1. Sr2Pt4AuSi3 [P-4m2, #115]: r²SCAN hyperbolic window width 0.00 eV, ⟨ε2^inter⟩ (800–2500 nm) 36
2. SrNiCuIn [R3m, #160]: r²SCAN hyperbolic window width 0.00 eV, ⟨ε2^inter⟩ (800–2500 nm) 12
3. Y4CoAg3 [P4/mmm, #123]: r²SCAN hyperbolic window width 0.00 eV, ⟨ε2^inter⟩ (800–2500 nm) 26
4. SrCuSb [P-6m2, #187]: r2SCAN+rVV10 hyperbolic window width 0.11 eV, ⟨ε2^inter⟩ (800–2500 nm) 0.31
5. Y3ScSe4 [Cmmm, #65]: r²SCAN hyperbolic window width 0.00 eV, ⟨ε2^inter⟩ (800–2500 nm) 3.5
6. Y6PtAg5 [Cmmm, #65]: r²SCAN hyperbolic window width 0.00 eV, ⟨ε2^inter⟩ (800–2500 nm) 28
7. YMgGa2 [P4/mmm, #123]: r²SCAN hyperbolic window width 0.00 eV, ⟨ε2^inter⟩ (800–2500 nm) 23
8. Y8Ge3BiTe4 [R-3m]: r2SCAN+rVV10 hyperbolic window width 0.00 eV, ⟨ε2^inter⟩ (800–2500 nm) 4.5
9. Mg6IrGa2 [P-62m, #189]: r²SCAN hyperbolic window width 0.00 eV, ⟨ε2^inter⟩ (800–2500 nm) 53
10. Cu5ZnGa2 [I4/mmm, #139]: r²SCAN hyperbolic window width 0.00 eV, ⟨ε2^inter⟩ (800–2500 nm) 15
11. Ni5CuZn3 [P-62m]: r²SCAN hyperbolic window width 0.00 eV, ⟨ε2^inter⟩ (800–2500 nm) 36
12. Pt7InSi2 [I4/mmm]: r²SCAN hyperbolic window width 0.00 eV, ⟨ε2^inter⟩ (800–2500 nm) 41